Calculated properties

According to r²SCAN, a neutral missing manganese atom (4-fold site) in LaMn7O12 (Im-3) (40-atom cell, from the pure elements) has a defect formation energy of 4.3 eV. According to r²SCAN, a neutral missing bromine atom in a sheet of bismuth selenobromide (36-atom cell, from the pure elements) has a defect formation energy of 2.3 eV. According to DFT-LDA, a neutral F interstitial in Cd2Sn3ZnO6 (Cm) (24-atom cell, from the pure elements) has a defect formation energy of -3.5 eV. According to DFT-LDA, a neutral Sn vacancy (4-fold site) in Sr2Ir4ZnSn3 (P-4m2) (30-atom cell, from the pure elements) (remark: doubtful: it includes the strain energy of another functional's geometry) has a defect formation energy of 2.8 eV. According to PET-MAD-S 1.6 (machine-learned potential), a neutral missing niobium atom (site 1 of 2) in C2NbTa (P-1) (32-atom cell, from the pure elements) has a defect formation energy of 4.1 eV. According to r2SCAN+SOC, a neutral C interstitial in W3Mo5 (Im-3m) (32-atom cell, W-rich) (remark: doubtful: it includes the strain energy of another functional's geometry) has a defect formation energy of 1.8 eV. At the r2SCAN+SOC level, a neutral Sn vacancy in Ag5InSn (P4/mmm) (28-atom cell, from the pure elements) (remark: doubtful: it includes the strain energy of another functional's geometry) shows a defect formation energy of 0.9 eV. At the HSE level, a neutral Se vacancy (site 2 of 4) in BaGe3Se4 (Pm) (32-atom cell, from the pure elements) shows a defect formation energy of 2.5 eV.